Computed values

r2SCAN meta-GGA gives a dilute Co impurity in Heusler ScPd2Ga (remark: it replaces Pd; with a chemical potential of -0.85 eV for the replaced atom) a heat of solution ΔH_sol from the pure element of 0.24 eV. r2SCAN meta-GGA predicts that a dilute Cu impurity in MoRu7 [P-6m2, no. 187] (remark: it replaces Ru; with a chemical potential of -0.02 eV for the replaced atom) has a heat of solution ΔH_sol from the pure element of 0.68 eV. r2SCAN meta-GGA predicts that a dilute Fe impurity in C49 TiSi2 [Cmcm, no. 63] (remark: it replaces Si; with a chemical potential of -0.05 eV for the replaced atom) has a heat of solution ΔH_sol from the pure element of 0.44 eV. r2SCAN meta-GGA gives a dilute Hf impurity in WMo [Fd-3m, no. 227] (remark: it replaces Mo; with a chemical potential of 0.0 eV for the replaced atom) a heat of solution ΔH_sol from the pure element of -0.38 eV. r2SCAN meta-GGA predicts that a dilute Fe impurity in hexagonal Pd2Ge (remark: it replaces Ge; with a chemical potential of -1.15 eV for the replaced atom) has a heat of solution ΔH_sol from the pure element of 0.42 eV. r2SCAN meta-GGA predicts that a dilute Bi impurity in L1₂-ordered Pt3Ag (remark: it replaces Ag; with a chemical potential of -0.16 eV for the replaced atom) has a heat of solution ΔH_sol from the pure element of -0.02 eV. r2SCAN meta-GGA gives a dilute Ni impurity in Mo2C [P-31m, no. 162] (remark: it replaces Mo; with a chemical potential of -0.02 eV for the replaced atom) a heat of solution ΔH_sol from the pure element of 0.86 eV. r2SCAN meta-GGA gives a dilute Zn impurity in orthorhombic Ag3Sn (remark: it replaces Sn; with a chemical potential of 0.0 eV for the replaced atom) a heat of solution ΔH_sol from the pure element of 0.04 eV.